Calculated properties

Q: What does HSE03 give for a (11-20) slab of TaWN2 (P3m1) (film thickness 4.5 Å) (remark: doubtful: the cells may differ in a second way, such as a distortion that only some of them made, so their differences needn't come from the stated change)?
A: The near-Fermi-level density of states (DOS, window half-width ≈ 0.2 eV) is 0.212 states/eV per atom.

Task: estimate the r2SCAN result for a (100) slab of Ti2WB2 (P4/mbm) (film thickness 12.0 Å).
Answer: near-Fermi-level density of states (DOS, window half-width ≈ 0.2 eV) 0.519 states/eV per atom

Q: What does r2SCAN give for a (0001) slab of Mg4Pt3 (R-3m) (film thickness 21.2 Å) (remark: doubtful)?
A: The near-Fermi-level density of states (DOS, window half-width ≈ 0.2 eV) is 0.325 states/eV per atom.

Q: What does HSE06 give for a (10-10) slab of Ta2RuN3 (P-62m) (film thickness 13.3 Å)?
A: The near-Fermi-level density of states (DOS, window half-width ≈ 0.2 eV) is 0.281 states/eV per atom.

Task: estimate the HSE06 result for a (11-20) slab of Sr2CuGa (R3m) (film thickness 8.7 Å).
Answer: near-Fermi-level density of states (DOS, window half-width ≈ 0.2 eV) 0.605 states/eV per atom

Q: What does HSE06 give for a (100) slab of LaPdZnGe2 (I-4m2) (film thickness 8.4 Å)?
A: The near-Fermi-level density of states (DOS, window half-width ≈ 0.2 eV) is 0.377 states/eV per atom.

Task: estimate the HISS+SOC result for ScAuZnIn (F-43m) (remark: doubtful).
Answer: near-Fermi-level density of states (DOS, window half-width ≈ 0.2 eV) 0.260 states/eV per atom and average Fermi velocity 9.586 10⁵ m/s

Q: What does v2-sregTM give for a (0001) slab of TaRu3 (P63/mmc) (film thickness 4.3 Å)?
A: The near-Fermi-level density of states (DOS, window half-width ≈ 0.2 eV) is 1.208 states/eV per atom.